DFT results

[rev-vdW-DF2] hydroxylated α-cristobalite SiO2(101) (single silanols, 4.9 OH/nm²), band of the O-H stretch of hydrogen-bonded OH bonded to Hf and Si (one mode per cell) at the reacting site before the step O-HfCl3* + H2O → O-HfCl2(OH)* + HCl (earlier: HfCl4 binds at O-H and loses Cl as HCl), cell area 1.6 nm² (remark: not checked against measurements): infrared intensity (per cell, field normal to the surface) = 0.7 km/mol